First-principles data

With PBEsol, we obtain for Pd [No. 225] ((001) in-plane biaxial strain of +2%) an electronic DOS in a window of about ±0.2 eV centered on the Fermi energy of 2.090 states/eV per atom, a mean Fermi speed of 2.999 10⁵ m/s, a total energy per atom referenced to zero strain of 4.659 meV atom⁻¹ and a mean in-plane stress σ_∥ (positive = tensile) of 2.343 GPa. With PBEsol, we obtain for Al2C3Ti5 [No. 166] ((0001) in-plane biaxial strain of +2%) an electronic DOS in a window of about ±0.2 eV centered on the Fermi energy of 0.301 states/eV per atom. Calculations on MoTi [No. 65] with PBE yield an electronic DOS in a window of about ±0.2 eV centered on the Fermi energy of 1.219 states/eV per atom and a mean Fermi speed of 4.375 10⁵ m/s. With LDA, we obtain for FeNi3ZnAl3 [P4mm] an electronic DOS in a window of about ±0.2 eV centered on the Fermi energy of 0.570 states/eV per atom. Calculations on NbS2Se2W [No. 187] with LDA yield an electronic DOS in a window of about ±0.2 eV centered on the Fermi energy of 0.475 states/eV per atom. Calculations on PtPdSi2 [Pmn21] (+1% biaxial strain in the (010) plane) with TPSS yield an electronic DOS in a window of about ±0.2 eV centered on the Fermi energy of 0.274 states/eV per atom. Calculations on a sheet of MoReSe3S with PBE yield an electronic DOS in a window of about ±0.2 eV centered on the Fermi energy of 0.449 states/eV per atom. Calculations on NaCl-type AsSn with SCAN yield an electronic DOS in a window of about ±0.2 eV centered on the Fermi energy of 0.317 states/eV per atom and a mean Fermi speed of 15.04 10⁵ m/s. With optB86b-vdW, we obtain for Ag3As [No. 25] an electronic DOS in a window of about ±0.2 eV centered on the Fermi energy of 0.317 states/eV per atom and a mean Fermi speed of 7.202 10⁵ m/s. With r2SCAN+rVV10, we obtain for AlAs2Br2Nb [No. 10] an electronic DOS in a window of about ±0.2 eV centered on the Fermi energy of 0.452 states/eV per atom. With rev-vdW-DF2, we obtain for Hg3S4Sn [No. 123] an electronic DOS in a window of about ±0.2 eV centered on the Fermi energy of 0.262 states/eV per atom. With PBEsol, we obtain for Ta2HfC3 [I4/mmm] (on the lattice of Ta2NbC3) an electronic DOS in a window of about ±0.2 eV centered on the Fermi energy of 0.278 states/eV per atom, a Drude plasma energy ħω_p averaged over directions of 6.918 eV, an intraband plasma frequency ω_p (E ∥ ab) of 6.798 eV, a c-axis unscreened plasma energy of 7.151 eV, a ρ × λ (directional average) of 8.952 10⁻¹⁶ Ω m² and a bulk resistivity × MFP, basal plane of 9.183 10⁻¹⁶ Ω m².